| crystal | system | functional | remark | net Nb growth per cycle at 300 °C [atoms/nm²] | net Si growth per cycle at 300 °C [atoms/nm²] | net Nb growth per cycle at 400 °C [atoms/nm²] | net Si growth per cycle at 400 °C [atoms/nm²] |
|---|---|---|---|---|---|---|---|
| thermally activated (plasma-free) ALD of NbSi2 on NbSi2(10-12) with Si termination, exposures in the order NbCl5, Si2Cl6, H2 | doses: 10 Pa for 2 s then 100 Pa for 10 s then 100 Pa for 10 s, with 5 s purges | a mean-field microkinetic model on rev-vdW-DF2 (worse than guessing on published processes) | this model missed its lab check; some by-products' volatility is assumed; saturation is unsure, as dense layers rebuild the surface; etching; that may be false, as this functional puts deposition too far uphill; the amount may depend on the film's assumed reach | -5.0 | -10 | -5.0 | -10 |